Calculated properties

Task: estimate the HSE06 result for Sr4BiMoH4 (Cmmm) (remark: doubtful: the cell and its end members may not have kept one structure).
Answer: mixing energy relative to Sr2BiH2 and Sr2MoH2 in the I4/mmm structure -46.81 meV per atom